Computed values

Calculations on migration of the O_C–V_C pair in β-SiC (path: the lowest for long-range travel, charge +2) with r²SCAN (remark: not checked against measurements) yield a diffusion barrier of 4.94 eV.
Calculations on Hf on Pt's site at the intrinsic stacking fault on (111) in Pt (space group Fm-3m) with PBEsol on r2SCAN geometries (remark: not checked against measurements) yield a segregation energy at the site closest to the fault plane (negative = bound) of -0.135 eV and a ΔE_seg (most favorable site near the fault, negative = segregation favored) of -0.127 eV.
With r²SCAN, we obtain for an extra H atom at an interstitial site in a stack of monoclinic HfO2(010) between TiN(001) electrodes (in HfO2 (monoclinic), d = 4.2 Å from the outer electrode plane at interface 1, 9.4x10^13 cm^-2) (remark: one site in one model; includes another atom's leaving its site; includes a wider rearrangement of the stack; only one void was searched; not checked against measurements) a formation energy at the Fermi energy of the electrode, using the H2 molecule as the chemical potential reference of -2.10 eV.
With ωB97M-V//ωB97X-D3(BJ), we obtain for gaseous InF2 (name: indium difluoride) an In 5s weight in the excess-electron MO of the relaxed anion of 58 %, a F 2p weight in the excess-electron MO of the relaxed anion of 24 %, an In 5p weight in the excess-electron MO of the relaxed anion of 12 %, a proportion of the added electron's orbital lying outside the occupied shells of the free atoms at the optimized anion geometry of 5 % and an RMS radius of the excess-electron orbital in the relaxed anion of 1.9 Å.
With r2SCAN+rVV10, we obtain for the reaction O-H* + SiH2Cl2 → O-SiH2Cl* + HCl (first ligand exchange) on hydroxylated alpha-Al2O3 (0001) surface with 15.3 bridging OH groups per square nanometre (cell cross-section 1.37 nm² parallel to the surface) (remark: not checked against measurements) an energy of adsorption before reaction, with negative values for bound states of -0.57 eV, an energy of the separated products relative to the separated reactants of 0.10 eV, a reaction energy ΔE, separated reactants → separated products, at the most favorable site found of -0.42 eV, an E_rxn with the gaseous product still adsorbed, relative to the separated reactants of -0.27 eV and a desorption energy of the gas-phase product of 0.37 eV.
With r2SCAN+rVV10, we obtain for one indium atom on an unsupported, defect-free monolayer of 1T-HfS2 (remark: this method missed its lab check) an adsorption energy at the most stable site, relative to the isolated atom (positive = bound) of 2.23 eV and an energy of the In atom at its global minimum site, bulk In as reference of 0.41 eV.
Calculations on an O atom (of a hydroxyl; neighbours Zn at 1.99 Å (which has 4 O), Zn at 2.08 Å (4 O), In at 2.35 Å (6 O); H at 0.971 Å; 0.97 Å from the defect) at interstitial H (charge -1; as a hydroxyl; nearest metals Zn at 2.4 Å, Zn at 2.5 Å, In at 2.7 Å, Zn at 2.9 Å and Zn at 3.3 Å) in amorphous mixed oxide of indium, gallium and zinc in the atomic proportions 5:1:6 with r2SCAN ΔSCF (remark: a learned potential made the glass; it may ionize in a larger cell; metals trap two of the electrons, and in HSE06 such forms are almost never as stable as charge +1; without the cell's charged background, about 0.2 eV higher per unit of positive charge) yield an O 1s XPS binding energy shift vs. the mean over O atoms in the defect-free film of 2.41 eV.
With transition-state theory on rev-vdW-DF2//r2SCAN+rVV10, we obtain for the reaction pyridine → C5H4N* + H* (by C-H scission) on wurtzite CoO(0001) with 5.7 bridging OH per nm² (a model of cobalt's native oxide) (1.40 nm² cell, gas at 10 Pa) (remark: this method missed its lab check on sticking probabilities; a lower path may exist; includes a rearrangement of the surface; other bonds change too; this method nearly closes the oxide's gap) a kB T² d ln k/dT for the reaction from the adsorbed state at 250 °C of 0.79 eV, a log10 of the forward rate constant from the adsorbed state (s⁻¹) at 250 °C of 5.3 and a log10(r_fwd / s⁻¹) per site at 250 °C, reverse reaction neglected of 2.1.
With r2SCAN-D4//ωB97X-D3(BJ), we obtain for gaseous PdF2 (name: palladium difluoride) (remark: not checked against measurements; a ground state's spin is unsure; an electronic state is unsure) an EA (vertical) of 2.97 eV.
Calculations on As on Ge's site next to interstitial H in diamond-cubic Ge (space group Fd-3m) (at the measured lattice, charge 0, atom: As with 4 Ge at 2.47 to 3.05 Å, part of the defect) with r²SCAN yield a net Bader charge on As in the ground state of -0.37 e.
With rev-vdW-DF2, we obtain for β-MoCl3 (remark: open d shells are described poorly without a U) a maximum phonon frequency without LO-TO splitting of 392 cm⁻¹, a zero-point vibrational energy of 0.038 eV per atom and a vibrational entropy S_vib(298 K), per mol f.u. of 118.9 J/(mol K).
With rev-vdW-DF2//r2SCAN+rVV10, we obtain for the reaction Ru(PhEt)(Et-chd) → Ru(PhEt)* + Et-chd* (Ru(PhEt)(Et-chd) = (1-ethyl-1,4-cyclohexadiene)(ethylbenzene)ruthenium) at a full inhibitor layer of butylphosphonic acid (bound by BuPO3H2 → PC4H10O3* + ½ H2; 5.6 per nm²) on clean TiN(100) surface (cell footprint 1.78 nm²) (remark: not checked against measurements; a structure isn't fully relaxed; a surface atom is drawn up, over an unknown barrier; from a constrained structure, not a true saddle; its electronic state is in doubt) a transition-state level, with the zero of energy at the separated reactants of 10.78 eV, an activation barrier from the adsorbed state of 11.24 eV and a shift of the transition-state energy by the inhibitor, inhibited less uninhibited surface, each at its best site of 10.39 eV.
With PBEsol on HSE06 geometries, we obtain for the (Mg_Si + O_N) complex in beta-Si3N4 (charge 0, spin 1/2, on the N site with 3 Si at a mean 1.74 Å, about C1 symmetry, nucleus: Si with 4 N at 1.72 to 1.74 Å, 1.74 Å from the atom with the most spin, the lower in isotropic coupling's size of 2 such) (remark: the isotropic part lacks core polarization) an isotropic hyperfine constant a(²⁹Si) of 18.7 MHz and an anisotropic part b of the silicon-29 hyperfine interaction (where A∥ = a + 2b) of 0.41 MHz.
With RPA@PBEsol//r2SCAN+rVV10, we obtain for ZrCl4 on a clean silicon (100) surface, p(2×2) reconstruction with asymmetric (buckled) dimers (adsorbed without dissociation, 0.85/nm²) (remark: not checked against measurements; partly dissociated, with a bond stretched by over 18%; at best metastable, as a reacted form is lower in r2SCAN+rVV10) an adsorption energy (negative if bound) of -1.64 eV.
Calculations on O interstitial in 3:1:1 (In:Ga:Zn) amorphous In-Ga-Zn oxide (charge 0, as a peroxide ion, with O bonded to Zn at 1.96 Å, In at 2.22 Å, In at 2.26 Å, and O bonded to Ga at 2.03 Å, Zn at 2.05 Å, In at 2.59 Å) with r²SCAN (remark: a learned potential made the glass) yield a d(O–O) of 1.487 Å, an ω_max of the defect (harmonic, host fixed) of 851 cm⁻¹ and an average Bader effective charge of the O in question of -0.72 e.
Calculations on polar orthorhombic (Pca21) HfO2 with Gd on 12.5% of the cation sites and Nb on 12.5% of the cation sites (at zero stress, one Hf24Gd4Nb4O64 SQS realization, spatially uniform switching, roles of polar and spacer layers exchanged) with r²SCAN (remark: the same calculation in r2SCAN+rVV10 missed its lab check; real films switch at far lower fields) yield an Ec,int from the path's maximum slope, forward direction of 7.6 MV/cm and an Ec (intrinsic, max. path slope, backward) of 12.0 MV/cm.
With scalar-relativistic r2SCAN, we obtain for a pair of neutral Ne and Si atoms in vacuum (for the lowest-energy unrestricted determinant found) a ⟨S²⟩ at 0.35 Å of 0.00, a ⟨S²⟩ at 0.4 Å of 0.00, a ⟨S²⟩ at 0.45 Å of 0.00, a ⟨S²⟩ at 0.5 Å of 0.00, a ⟨S²⟩ at 0.6 Å of 2.01 and a ⟨S²⟩ at 0.7 Å of 2.01.
Calculations on an O atom (of a hydroxyl; neighbours Zn at 2.03 Å (which has 4 O), In at 2.14 Å (6 O), In at 2.44 Å (6 O); H at 0.973 Å; 0.97 Å from the defect) at interstitial H (charge +1; as a hydroxyl; nearest metals Zn at 2.4 Å, In at 2.6 Å, In at 2.6 Å, Ga at 2.9 Å and Ga at 3.0 Å) in amorphous mixed oxide of indium, gallium and zinc in the atomic proportions 1:2:1 (1 eV broadening applied, energy calibrant: measured ZnO peak) with LAK with a full core hole on r2SCAN geometries (remark: not checked against measurements; a learned potential made the glass) yield an O K-edge absorption cross section at the 1st of 2 peaks of 1.23 Mb and a peak absorption cross section at the oxygen K edge (2nd peak out of 2) of 0.64 Mb.
Calculations on an O vacancy with added 2 H near the interface of amorphous SiO2 on amorphous InGaZnO4 (model 2) (2.3 Å into the amorphous InGaZnO4 from interface 1) with r²SCAN (remark: one site in one model; not checked against measurements) yield a binding energy of 2 H relative to free atoms (positive = bound), in charge state +1 before and after of 5.33 eV.
Calculations on an O atom (bonded to 3 Ga; 3.86 Å from the defect) at interstitial H (charge +1; as a hydroxyl; nearest metals In at 2.6 Å, Ga at 2.6 Å, In at 3.0 Å, Ga at 3.0 Å and Zn at 3.5 Å) in InGaZnO4 (amorphous, low density, 5.53 g/cm³) with r²SCAN (remark: such values missed their lab check; a learned potential made the glass; includes a lasting rearrangement of the glass) yield a ¹⁷O quadrupole coupling constant (C_Q) of 4.79 MHz and a quadrupolar asymmetry of 0.69.
With harmonic transition-state theory on r2SCAN+rVV10//rev-vdW-DF2, we obtain for Br2* → 2 Br* on Si-terminated tetragonal MoSi2(112) (remark: the same calculation in rev-vdW-DF2 missed its lab check on barriers; the path may rise further; only an estimate, as no saddle converged) a log10 kf(200 °C) in s⁻¹ of 11.9, a log10 kf(300 °C) in s⁻¹ of 12.0, a log10 kf(400 °C) in s⁻¹ of 12.0, a 300 °C reverse rate constant per site at unit coverages, log10(k/s⁻¹) of -12.8 and a log10 of the reactive sticking probability at 300 °C of 0.0.
Calculations on Si diffusion via vacancies in cubic HfN (space group Fm-3m) (substituting for N, as a complex with a vacant N site) with PBEsol on r2SCAN geometries (remark: not checked against measurements; activation energies built on it missed their lab check) yield a 3D migration barrier of 3.62 eV and a highest transition-state energy among the impurity hops, referenced to the ground-state impurity–vacancy complex of 3.61 eV.
With r2SCAN-D4/SMD//B3LYP-D4 with 12 explicit outer waters, we obtain for the aqueous equilibrium [CuF3(H2O)3]⁻ ⇌ [CuF3(OH)(H2O)]²⁻ + H2O + H⁺ (remark: the same calculation in ωB97M-V/SMD missed its lab check; the method's mean absolute error on like measurements is 2.6 log units) an acid dissociation exponent at 25 °C of 7.0.
Calculations on gaseous LaCl2(NCO) (name: dichloro(isocyanato)lanthanum) with PBE0-D3(BJ)//ωB97X-D3(BJ) (remark: not checked against measurements) yield a vertical ionization energy of 10.27 eV, an IE_ad of 9.73 eV, an EA (vertical) of 1.45 eV, an adiabatic electron affinity Eea of 1.51 eV and an anion vertical detachment energy of 1.71 eV.
Calculations on the gas-phase reaction Fe(CO)4 → Fe(CO)3 + CO with PBE0-D3(BJ) (remark: a ground state's spin is unsure) yield a Fe-C bond length to the leaving ligand in the reactant of 1.844 Å, a sum of Wiberg-Mayer bond orders to the leaving ligand of 0.74, a relaxed bond force constant k_relaxed for the bond that dissociates of 212 N/m, a Bader fragment charge of the leaving ligand before dissociation of -0.19 e and an electronic dissociation energy to unrelaxed fragments of 158 kJ/mol.
Calculations on Al_Hf in m-HfO2 (charge 0, spin 1/2, about C1 symmetry, nucleus: Al with 6 O at 1.85 to 2.10 Å, part of the defect, 2.1 Å from the atom with the most spin) with DD-PBE0 on HSE06 geometries (remark: a lower, rearranged state exists) yield a ²⁷Al CQ of 6.23 MHz and a spin density integrated over the atom's Voronoi cell of -0.007 electrons.
Calculations on the reaction SiF2CH3* → CH3* + SiF2* on Si-terminated Mo5Si3(110) with harmonic transition-state theory on r2SCAN+rVV10//rev-vdW-DF2 (remark: the same calculation in rev-vdW-DF2 missed its lab check on barriers) yield a log10 kf(200 °C) in s⁻¹ of 0.9, a log10 kf(300 °C) in s⁻¹ of 2.9, a log10 kf(400 °C) in s⁻¹ of 4.3 and a 300 °C reverse rate constant per site at unit coverages, log10(k/s⁻¹) of 3.1.
With r2SCAN+rVV10, we obtain for polar orthorhombic (Pca21) HfO2 with Ga on 12.5% of the cation sites and Nb on 12.5% of the cation sites (stress-free, one quasi-random Hf24Ga4Nb4O64 cell, single domain, axis 1 the long one and 3 along the polarization as counted from fluorite) (remark: not checked against measurements) a second-order elastic constant C11 of 254 GPa, a second-order elastic constant C22 of 367 GPa, a second-order elastic constant C33 of 386 GPa, a second-order elastic constant C23 of 125 GPa, a second-order elastic constant C13 of 66 GPa and a second-order elastic constant C12 of 87 GPa.
With a collision-limit estimate on ωB97M(2)//PBE0-D3(BJ), we obtain for the gas-phase reaction PtCl2 → PtCl + Cl (remark: not checked against measurements; spin-orbit coupling is treated only roughly; the program warned about an electronic state) a common logarithm of an upper bound on the high-pressure-limit rate constant in s⁻¹ at 200 °C of -20.3, a common logarithm of an upper bound on the high-pressure-limit rate constant in s⁻¹ at 300 °C of -13.8 and a common logarithm of an upper bound on the high-pressure-limit rate constant in s⁻¹ at 400 °C of -9.2.
Calculations on interstitial N at the Σ7 (321)[-111] symmetric tilt grain boundary in CsCl-type RuAl (A = 1.00 nm² per solute) with r²SCAN (remark: not checked against measurements) yield a segregation energy of the most favorable segregation site, with respect to an interstitial site in bulk RuAl (negative for binding) of -0.70 eV.
With r2SCAN with a full core hole, we obtain for an O atom (of a hydroxyl; neighbours Zn at 1.96 Å (which has 4 O), Zn at 2.10 Å (5 O), Zn at 2.13 Å (4 O); H at 0.981 Å; 0.98 Å from the defect) at interstitial H (charge +1; as a hydroxyl; nearest metals Zn at 2.5 Å, Zn at 2.5 Å, Zn at 2.6 Å, Zn at 2.6 Å and Zn at 2.6 Å) in amorphous In-Zn-O with In:Zn = 1:3 (remark: such values missed their lab check; a learned potential made the glass; includes a lasting rearrangement of the glass) a ΔE_onset (O K-edge XAS, relative to the same atom without the defect) of 1.94 eV and an O K-edge absorption centroid shift relative to the same atom without the defect of 0.94 eV.
With DD-r2SCAN, we obtain for C_i in zinc blende Si0.5Ge0.5 (ordered alloy, ground-state structure in each charge state) (remark: not checked against measurements) a lowest diagonal component of the elastic dipole tensor in its principal axes, for charge state +1 and a Fermi level at the valence band edge (positive if it swells the crystal) of -4.1 eV, an intermediate principal value of the force dipole tensor (elastic dipole, positive for dilation of the crystal) in the +1 charge state, EF at the valence band top of 7.1 eV and a largest principal value of the elastic dipole tensor in charge state +1 with the Fermi level at the VBM (positive for lattice expansion) of 15.0 eV.